Simulation summary

At the PBEsol level, substitutional sulfur on the fluorine site (S_F) in MoSrF₆ (space group Fm3̄m, no. 225) (1 in every 24 substituted) shows a substitution energy E_sub of 3.2 eV.

At the HSE06 level, a neutral vacant titanium site (Va_Ti) (6-fold site) in SnNiTi₁₀Sb₄ (space group C2, no. 5) (32-atom cell, μ_i = μ_i(pure element)) (remark: doubtful: it includes the strain energy of another functional's geometry) shows a formation energy E_f of 1.9 eV.

At the EAM (force field) level, the (11-20) surface of PtPd5 (space group P-6m2) (5.4 Å film) shows a γ_surf of 1.9 J/m2.

According to optPBE-vdW, substitutional germanium on the gallium site (Ge_Ga) in GaCu₄Y₅ (space group P4/mmm, no. 123) (1 in every 4 substituted) has a DOS near E_F (about ±0.4 eV) of 0.762 states/eV per atom.

At the SevenNet-0 (machine-learned potential) level, the (110) surface of SnTi₂Ca₂O₈ (space group C2/m, no. 12) (5.3 Å slab) shows a γ_surf of 0.7 J/m2.

At the r2SCAN+rVV10 level, Hg substituting for Na in Na2SnF6 (space group P-31m) (1 in 6) shows a total spin magnetic moment of the cell of 1 μB and a maximum local spin moment of 0.346 μB.

At the PBEsol level, Zn₂EuSi₂ (space group Fmmm, no. 69) shows a DOS near E_F (about ±0.4 eV) of 0.623 states/eV per atom, a near-E_F spin polarization of 57.32 %, a polycrystalline shear modulus in the Voigt-Reuss-Hill approximation of 41.55 GPa, a Hill Young's modulus E_H of 106.5 GPa, a maximum local spin moment of 6.761 μB and a polycrystalline Poisson's ratio ν (Hill average) of 0.281.

According to rMS-RPBEl, a neutral vacant aluminum site (Va_Al) (10-fold site) in Al₈Cu₃Ag₂ (space group Cmmm, no. 65) (26-atom cell, μ_i = μ_i(pure element)) (remark: doubtful: it includes the strain energy of another functional's geometry) has a formation energy E_f of 1.3 eV.